Calculated properties

With r2SCAN, we obtain for a Mn substitutional on Mo (MnMo) (next to 8 Mo) in NbMo3 (Fm-3m, #225) (x_Mn = 4.17%) an electronic DOS in a window of about ±0.4 eV centered on the Fermi energy of 0.526 states/eV per atom. With BLYP, we obtain for RbKMn2Cl6 (Cmmm) (remark: doubtful) a hole conductivity effective mass (directional harmonic mean) of 0.720 m_e.